Simulation summary

Si2H6/m-HfO2(-111) (clean surface), associative (non-dissociative) adsorption at 0.76 nm⁻²; r2SCAN+rVV10 (remark: at best metastable, as a reacted form is lower in r2SCAN+rVV10); d_min(H_ads-Hf_surf) 2.06 angstrom; d_min(Si_ads-O_surf) 1.72 angstrom; largest-magnitude change in Si-H bond length on adsorption (signed) 0.162 angstrom; largest Δd(Si-Si) on adsorption 0.061 angstrom